We ran r2SCAN meta-GGA on a neutral Nb vacancy in ZrNbC2 (space group R-3m) (28-atom cell) and found that its density of electronic states g(E) within roughly 0.4 eV on either side of the Fermi level is 0.251 states/eV per atom. When a neutral Zr_i center in ZrCuSi2 (space group #129) (simulation box of 32 atoms) is calculated with DFT (PBEsol), the density of electronic states g(E) within roughly 0.4 eV on either side of the Fermi level is 0.282 states/eV per atom. When NbMoS2Se2 (space group #187) is calculated with GFN1-xTB (tight binding) (remark: doubtful: it relaxed to a cell whose proportions differ from the given one's by over 8%), the density of electronic states g(E) within roughly 0.4 eV on either side of the Fermi level is 0.592 states/eV per atom. When HfNbSiGeO8 (space group I-4m2) is calculated with DFT (PBE), the density of electronic states g(E) within roughly 0.4 eV on either side of the Fermi level is 0.324 states/eV per atom. We ran DFT (PBEsol) on a Mg_Sc center in C15 ScAl2 (space group #227) (1 out of 8) and found that its density of electronic states g(E) within roughly 0.4 eV on either side of the Fermi level is 0.506 states/eV per atom. We ran DFT (PBEsol) on PbGe11 (space group P3m1) (remark: doubtful) and found that its density of electronic states g(E) within roughly 0.4 eV on either side of the Fermi level is 0.123 states/eV per atom. We ran DFT (PBE) on a neutral V_In center (next to 6 In and 6 Sc) in ScNbInC (space group #187) (simulation box of 32 atoms) and found that its density of electronic states g(E) within roughly 0.4 eV on either side of the Fermi level is 0.401 states/eV per atom. When fluorite-type LuH2 is calculated with r2SCAN meta-GGA, the density of electronic states g(E) within roughly 0.4 eV on either side of the Fermi level is 0.183 states/eV per atom.